Computed values

BTe in #166, 300 K | r2SCAN+rVV10 | v$_{median}$ of heat carriers along the axis of largest κ 2.1 km/s | median lifetime of the phonons responsible for heat conduction along the easiest heat-flow direction 50 ps